Simulation summary

At the DFT-PBE level, ordered Ba0.5Ca0.5TiO3 (space group P4mm, no. 99) shows a length of lattice vector a of 3.901 angstrom, a c-axis lattice parameter of 8.553 angstrom, a calculated density of 4.708 g/cm3, a mean NN distance of 2.032 angstrom, a minimum distance from Ca to its nearest neighbors of 2.477 angstrom and a d_max from Ca to its first coordination shell of 2.788 angstrom. At the DFT (LDA) level, Hf3VN4 (space group Imm2) shows a V/N of 10.4 A^3/atom. According to DFT-PBEsol, SrIrCd4 (space group Pmma, no. 51) ((001) in-plane biaxial strain of +3%) has a d_max from Cd to its first coordination shell of 3.623 angstrom and an ε_⊥ (normal to the (001) plane) of -2.965 %. According to DFT (LDA), Se2SiO6 (space group P21/c, no. 14) has a V/N of 12.4 A^3/atom.